Calculated properties

La₃HgN in #12, (201̄) face / the study of adsorption in HSE06 (starting from r2SCAN's structures) / H adsorption energy (HSE06): -0.90 eV
MgAu2 in Cmcm, (131) surface / the study of adsorption in HSE06 (starting from r2SCAN's structures) / H adsorption energy (HSE06): 0.035 eV / ΔE_ads(CO) at the HSE06 level: -0.17 eV / HSE06-calculated ΔE_H* − ΔE_CO*: 0.20 eV
PrNi₂Si₂ in #139, (103) face / the study of adsorption in HSE06 (starting from r2SCAN's structures) / H adsorption energy (HSE06): -0.609 eV / ΔE_ads(CO) at the HSE06 level: -1.34 eV / HSE06-calculated ΔE_H* − ΔE_CO*: 0.73 eV
pyrophanite (MnTiO₃), (0001) face / the study of adsorption in HSE06 (starting from r2SCAN's structures) / H adsorption energy (HSE06): 0.88 eV / ΔE_ads(CH₃) at the HSE06 level: 1.41 eV / HSE06-calculated ΔE_H* − ΔE_CH₃*: -0.52 eV
Nb₂B₃ in #63, (131) face / the study of adsorption in HSE06 (starting from r2SCAN's structures) / H adsorption energy (HSE06): -0.645 eV / ΔE_ads(CO) at the HSE06 level: -1.61 eV / HSE06-calculated ΔE_H* − ΔE_CO*: 0.96 eV
Nb₁₀Ge₇ in #162, (0001) face / the study of adsorption in HSE06 (starting from r2SCAN's structures) / H adsorption energy (HSE06): -1.06 eV / N adsorption energy (HSE06): -2.34 eV / HSE06 adsorption energy of H relative to that of N: 1.28 eV
La₂Sn₂O₇ pyrochlore, (110) face / the study of adsorption in HSE06 (starting from r2SCAN's structures) / H adsorption energy (HSE06): -1.41 eV
TiSnS₃ in #62, (001) face, slab: large / the study of adsorption in HSE06 (starting from r2SCAN+rVV10's structures) / H adsorption energy (HSE06): 0.20 eV
La₃P₂Se in #164, (101̄2) face / the study of adsorption in HSE06 (starting from r2SCAN's structures) / H adsorption energy (HSE06): 0.34 eV
Y₅Ni₆ in #65, (010) face / the study of adsorption in HSE06 (starting from r2SCAN's structures) (remark: on one of two sides that nearly tie) / H adsorption energy (HSE06): -0.91 eV / ΔE_ads(CO) at the HSE06 level: -2.119 eV / HSE06-calculated ΔE_H* − ΔE_CO*: 1.20 eV
Ag₅Au₄Zn₂ in #12, (312̄) face / the study of adsorption in HSE06 (starting from r2SCAN's structures) / H adsorption energy (HSE06): 0.05 eV / Cl adsorption energy (HSE06): -0.88 eV / HSE06 adsorption energy of H relative to that of Cl: 0.92 eV
NiIrSi in #216, (111) face / the study of adsorption in HSE06 (starting from r2SCAN's structures) / H adsorption energy (HSE06): -0.558 eV
Y₂MgTe₄ in #227, (111) face / the study of adsorption in HSE06 (starting from r2SCAN's structures) (remark: at this coverage) / H adsorption energy (HSE06): 0.57 eV
CuSbTe in #12, (100) face / the study of adsorption in HSE06 (starting from r2SCAN+rVV10's structures) / H adsorption energy (HSE06): 0.58 eV / Cl adsorption energy (HSE06): -0.14 eV / HSE06 adsorption energy of H relative to that of Cl: 0.73 eV
ScRh3P in I4mm, (112) surface / the study of adsorption in HSE06 (starting from r2SCAN's structures) (remark: on one of two sides that nearly tie) / H adsorption energy (HSE06): -0.879 eV
Rh₆CuIn₅ in #65, (010) face / the study of adsorption in HSE06 (starting from r2SCAN's structures) / H adsorption energy (HSE06): -0.60 eV / ΔE_ads(CO) at the HSE06 level: -2.101 eV / HSE06-calculated ΔE_H* − ΔE_CO*: 1.50 eV
Ga₄GeSb₂Te in #82, (110) face, slab: large / the study of adsorption in HSE06 (starting from r2SCAN's structures) (remark: at this coverage) / H adsorption energy (HSE06): 0.06 eV
Ti₃TaC₄ in #221, (100) face / the study of adsorption in HSE06 (starting from r2SCAN's structures) / H adsorption energy (HSE06): -0.33 eV / N adsorption energy (HSE06): 0.17 eV / HSE06 adsorption energy of H relative to that of N: -0.494 eV
Cu in #225, (111) face / the study of adsorption in HSE06 (starting from r2SCAN+rVV10's structures) / H adsorption energy (HSE06): -0.27 eV / Cl adsorption energy (HSE06): -1.01 eV / HSE06 adsorption energy of H relative to that of Cl: 0.74 eV
Hf₃ZnN in #63, (130) face / the study of adsorption in HSE06 (starting from r2SCAN's structures) / H adsorption energy (HSE06): -1.28 eV
Hf₇N₈ in #2, (212) face / the study of adsorption in HSE06 (starting from r2SCAN's structures) / H adsorption energy (HSE06): -0.407 eV
Ir4Zn3Si in I4/mmm, (114) surface / the study of adsorption in HSE06 (starting from r2SCAN's structures) / H adsorption energy (HSE06): -0.81 eV / ΔE_ads(CO) at the HSE06 level: -2.514 eV / HSE06-calculated ΔE_H* − ΔE_CO*: 1.71 eV
SrCaSi in #62, (001) face / the study of adsorption in HSE06 (starting from r2SCAN's structures) (remark: at this coverage) / H adsorption energy (HSE06): -0.36 eV
ZrSe₃ in #11, (001) face / the study of adsorption in HSE06 (starting from r2SCAN+rVV10's structures) (remark: at this coverage) / H adsorption energy (HSE06): 0.87 eV
MgZn3Se4 in I-42m, (102) surface / the study of adsorption in HSE06 (starting from r2SCAN's structures) / H adsorption energy (HSE06): 1.93 eV
ReSbO₆ in #148, (011̄2) face / the study of adsorption in HSE06 (starting from r2SCAN's structures) / H adsorption energy (HSE06): -0.95 eV
Sr₄IrO₆ in #167, (112̄0) face / the study of adsorption in HSE06 (starting from r2SCAN's structures) / H adsorption energy (HSE06): -1.06 eV
Rb₂HgSnSe₄ in #121, (110) face / the study of adsorption in HSE06 (starting from r2SCAN+rVV10's structures) / H adsorption energy (HSE06): 0.97 eV
ScZr₂N₃ in #164, (011̄2) face / the study of adsorption in HSE06 (starting from r2SCAN's structures) / H adsorption energy (HSE06): -0.20 eV / Cl adsorption energy (HSE06): -2.31 eV / HSE06 adsorption energy of H relative to that of Cl: 2.11 eV
Pd4Ge in P-1, (1-11) surface / the study of adsorption in HSE06 (starting from r2SCAN's structures) / H adsorption energy (HSE06): -0.54 eV / S adsorption energy (HSE06): -1.318 eV / HSE06 adsorption energy of H relative to that of S: 0.77 eV
ZrNiZn₄ in #51, (001) face / the study of adsorption in HSE06 (starting from r2SCAN's structures) / H adsorption energy (HSE06): -0.94 eV / S adsorption energy (HSE06): -2.89 eV / HSE06 adsorption energy of H relative to that of S: 1.95 eV
D022-TiGa₃, (112) face / the study of adsorption in HSE06 (starting from r2SCAN's structures) / H adsorption energy (HSE06): -0.28 eV